Simulation summary

Q: What does DD-PBE0 on HSE06 geometries give for a substitutional Fe impurity at the Zr site in monoclinic ZrO<sub>2</sub> [P2<sub>1</sub>/c] (charge +1, spin 5/2, about C1 symmetry, nucleus: O with 1 Fe at 1.96 Å and 3 Zr at 2.19 to 2.56 Å, 1.96 Å from the atom with the most spin)?
A: The isotropic part of the ¹⁷O hyperfine tensor is -4.02 MHz, the oxygen-17 anisotropic hyperfine constant b, defined by A∥ = a + 2b is 1.66 MHz, the e²qQ/h for ¹⁷O is -4.19 MHz and the atomic spin population (Voronoi partitioning) is 0.037 electrons.

Q: What does DD-PBE0 on HSE06 geometries give for a Co interstitial in monoclinic HfO<sub>2</sub> (charge +2, spin 1/2, about Ci symmetry, nucleus: O with 4 Hf at 2.17 to 2.23 Å, 3.1 Å from the atom with the most spin, mean of 2 alike)?
A: The isotropic part of the ¹⁷O hyperfine tensor is -0.36 MHz, the oxygen-17 anisotropic hyperfine constant b, defined by A∥ = a + 2b is -0.57 MHz, the e²qQ/h for ¹⁷O is -0.61 MHz and the atomic spin population (Voronoi partitioning) is 0.001 electrons.

Task: estimate the HSE06 result for a N interstitial in ordered Hf<sub>0.5</sub>Zr<sub>0.5</sub>O<sub>2</sub> [Pc] (polar orthorhombic phase, Hf and Zr in alternate (001) planes, charge +2, spin 1/2, about C1 symmetry, nucleus: O with 2 Zr at 2.06 to 2.18 Å and 1 Hf at 2.09 Å, 2.49 Å from the atom with the most spin).
Answer: isotropic part of the ¹⁷O hyperfine tensor -6.03 MHz, oxygen-17 anisotropic hyperfine constant b, defined by A∥ = a + 2b -3.21 MHz, e²qQ/h for ¹⁷O 1.96 MHz, asymmetry parameter η 0.10, atomic spin population (Voronoi partitioning) 0.017 electrons and PAW-sphere s spin population of the atom 0.001 electrons

Task: estimate the PBEsol on HSE06 geometries result for Cu on Ga's site in beta-Ga2O3 [C2/m] (charge +1, spin 3/2, on the Ga site with 6 O at a mean 2.00 Å, about Cs symmetry, nucleus: O with 3 Ga at 1.88 to 2.10 Å and 1 Cu at 1.94 Å, 1.94 Å from the atom with the most spin) (remark: not a gapped ground state in this method).
Answer: isotropic part of the ¹⁷O hyperfine tensor -15.1 MHz, oxygen-17 anisotropic hyperfine constant b, defined by A∥ = a + 2b -11.0 MHz, e²qQ/h for ¹⁷O 2.72 MHz and atomic spin population (Voronoi partitioning) 0.199 electrons